Calculated properties

Q: What does ωB97X-D3(BJ) give for the saddle point for the gas-phase NbH2F3 + SiH4 → NbH3F2 + SiH3F ligand-exchange reaction (via the spin-singlet route)?
A: The incipient Si–F bond distance is 1.75 angstrom and the Mayer bond order of the incipient Si···F bond is 0.69.

Q: What does B3LYP-D4/C-PCM give for the second transition state in the aqueous cleavage of the Si-F bond of Si(SiH3)3-F (a cluster model of silicon after a halogen's etch) by acid hydrolysis with H3O⁺ (4 further explicit waters, etchant at 1 mol/L, associative path; at this point: Si-F breaks and H transfer)?
A: The internuclear distance of the scissile Si–F bond to the leaving group is 2.333 angstrom and the absolute value of the imaginary frequency is 137 cm-1.